DFT results

## amorphous-phase InGaZnO4, Zn atom (bonded to 4 O; 2.50 Å from the defect) at interstitial H (charge +1; as a hydroxyl; nearest metals In at 2.5 Å, Ga at 2.5 Å, Zn at 2.5 Å, In at 2.5 Å and In at 3.0 Å)
r2SCAN meta-GGA results
remark: not checked against measurements; a learned potential made the glass; without the cell's charged background, about 0.2 eV higher per unit of positive charge; with the core hole its sign may differ
Zn 1s binding energy shift in the initial-state approximation, relative to the Zn mean in the pristine film: 0.46 eV
initial-state zinc 1s core-electron binding energy minus that of the same atom without the defect: 0.52 eV